Simulation summary

ZnGaAlSe4 [I-4, No. 82] by PET-OMat-S+D3(BJ) (machine-learned potential) -> elastic constant C44 39.02 GPa, Poisson's ratio (Hill average) 0.239, longitudinal speed of sound in a polycrystal 4.080 km/s, transverse speed of sound in a polycrystal 2.388 km/s, elastic Debye temperature 274.6 K
Y2Sc4InN7 [R3m, No. 160] by PET-MAD-S 1.6 (machine-learned potential) -> elastic constant C44 118.9 GPa, Poisson's ratio (Hill average) 0.206, longitudinal speed of sound in a polycrystal 7.972 km/s, transverse speed of sound in a polycrystal 4.853 km/s, elastic Debye temperature 689.5 K